Computed values

Task: estimate the DFT-r2SCAN result for the 99Ru Mössbauer effect in GeRu$_{2}$Y$_{3}$ (P4/mmm).
Answer: δ(Ru) relative to metallic Ru -0.20 mm/s, Ru Mössbauer quadrupole coupling constant e²qQ 0.22 mm/s, main component V$_{zz}$ of the EFG tensor at Ru 2.78 ×10²¹ V/m² and (V$_{xx}$ − V$_{yy}$)/V$_{zz}$ at the Ru site 0.00

Task: estimate the DFT-r2SCAN result for the 99Ru Mössbauer effect in Cr$_{3}$Rh$_{4}$Ru (I4/mmm).
Answer: δ(Ru) relative to metallic Ru 0.02 mm/s, Ru Mössbauer quadrupole coupling constant e²qQ -0.11 mm/s, main component V$_{zz}$ of the EFG tensor at Ru -1.41 ×10²¹ V/m² and (V$_{xx}$ − V$_{yy}$)/V$_{zz}$ at the Ru site 0.00

Task: estimate the DFT-r2SCAN result for the 99Ru Mössbauer effect in CoCrRu$_{2}$ (P4/mmm).
Answer: δ(Ru) relative to metallic Ru 0.06 mm/s, Ru Mössbauer quadrupole coupling constant e²qQ 0.24 mm/s, main component V$_{zz}$ of the EFG tensor at Ru 3.04 ×10²¹ V/m² and (V$_{xx}$ − V$_{yy}$)/V$_{zz}$ at the Ru site 0.41

Q: What does DFT-r2SCAN give for the 99Ru Mössbauer effect in La$_{2}$RuY$_{2}$ (C2/m)?
A: The δ(Ru) relative to metallic Ru is 0.33 mm/s, the Ru Mössbauer quadrupole coupling constant e²qQ is -0.66 mm/s, the main component V$_{zz}$ of the EFG tensor at Ru is -8.46 ×10²¹ V/m² and the (V$_{xx}$ − V$_{yy}$)/V$_{zz}$ at the Ru site is 0.07.

Q: What does DFT-r2SCAN give for the 99Ru Mössbauer effect in NiRuScY (P4mm)?
A: The δ(Ru) relative to metallic Ru is -0.10 mm/s, the Ru Mössbauer quadrupole coupling constant e²qQ is 0.20 mm/s, the main component V$_{zz}$ of the EFG tensor at Ru is 2.55 ×10²¹ V/m² and the (V$_{xx}$ − V$_{yy}$)/V$_{zz}$ at the Ru site is 0.00.

Q: What does DFT-r2SCAN give for the 99Ru Mössbauer spectrum of RuCu2Al3 (P4/mmm)?
A: The δ(Ru) relative to metallic Ru is -0.41 mm/s, the Ru Mössbauer quadrupole coupling constant e²qQ is 0.36 mm/s, the main component V$_{zz}$ of the EFG tensor at Ru is 4.62 ×10²¹ V/m² and the (V$_{xx}$ − V$_{yy}$)/V$_{zz}$ at the Ru site is 0.00.

Task: estimate the DFT-r2SCAN result for the 99Ru Mössbauer effect in CoIr$_{3}$Ru (C2/m).
Answer: δ(Ru) relative to metallic Ru -0.13 mm/s, Ru Mössbauer quadrupole coupling constant e²qQ 0.07 mm/s, main component V$_{zz}$ of the EFG tensor at Ru 0.85 ×10²¹ V/m² and (V$_{xx}$ − V$_{yy}$)/V$_{zz}$ at the Ru site 0.54

Task: estimate the DFT-r2SCAN result for the 99Ru Mössbauer effect in GaNi$_{2}$RuSc$_{4}$ (R-3m).
Answer: δ(Ru) relative to metallic Ru 0.09 mm/s, Ru Mössbauer quadrupole coupling constant e²qQ 0.11 mm/s, main component V$_{zz}$ of the EFG tensor at Ru 1.38 ×10²¹ V/m² and (V$_{xx}$ − V$_{yy}$)/V$_{zz}$ at the Ru site 0.00

Q: What does r2SCAN+rVV10 give for the 99Ru Mössbauer effect in RuS$_{4}$Ta (Amm2)?
A: The δ(Ru) relative to metallic Ru is -0.43 mm/s, the Ru Mössbauer quadrupole coupling constant e²qQ is 0.15 mm/s, the main component V$_{zz}$ of the EFG tensor at Ru is 1.88 ×10²¹ V/m² and the (V$_{xx}$ − V$_{yy}$)/V$_{zz}$ at the Ru site is 0.99.

Q: What does DFT-r2SCAN give for the 99Ru Mössbauer effect in GaHfPdRu (I-4m2)?
A: The δ(Ru) relative to metallic Ru is -0.38 mm/s, the Ru Mössbauer quadrupole coupling constant e²qQ is 0.20 mm/s, the main component V$_{zz}$ of the EFG tensor at Ru is 2.53 ×10²¹ V/m² and the (V$_{xx}$ − V$_{yy}$)/V$_{zz}$ at the Ru site is 0.00.

Q: What does DFT-r2SCAN give for the 99Ru Mössbauer effect in CuRhRuSi (F-43m)?
A: The δ(Ru) relative to metallic Ru is -0.50 mm/s and the Ru Mössbauer quadrupole coupling constant e²qQ is 0.00 mm/s.

Task: estimate the DFT-r2SCAN result for the 99Ru Mössbauer spectrum of Ca4RuAg (C2/c).
Answer: δ(Ru) relative to metallic Ru -0.08 mm/s, Ru Mössbauer quadrupole coupling constant e²qQ -0.77 mm/s, main component V$_{zz}$ of the EFG tensor at Ru -9.89 ×10²¹ V/m² and (V$_{xx}$ − V$_{yy}$)/V$_{zz}$ at the Ru site 0.15

Task: estimate the DFT-r2SCAN result for the 99Ru Mössbauer effect in Ru$_{2}$ScV (P4/mmm).
Answer: δ(Ru) relative to metallic Ru 0.00 mm/s, Ru Mössbauer quadrupole coupling constant e²qQ 0.14 mm/s, main component V$_{zz}$ of the EFG tensor at Ru 1.86 ×10²¹ V/m² and (V$_{xx}$ − V$_{yy}$)/V$_{zz}$ at the Ru site 0.00

Task: estimate the DFT-r2SCAN result for the 99Ru Mössbauer effect in Mg$_{3}$RuZn$_{8}$ (P3m1).
Answer: δ(Ru) relative to metallic Ru -0.79 mm/s, Ru Mössbauer quadrupole coupling constant e²qQ 0.19 mm/s, main component V$_{zz}$ of the EFG tensor at Ru 2.43 ×10²¹ V/m² and (V$_{xx}$ − V$_{yy}$)/V$_{zz}$ at the Ru site 0.00